Computed values

Task: estimate the a hydrogen-like model (on r2SCAN's band mass) result for the point defect H_i in AlInO3 (Pna2_1) (remark: a hydrogen-like estimate).
Answer: EC − ED 0.03 eV and deepest defect transition level, from the nearer of the VBM and CBM 0.03 eV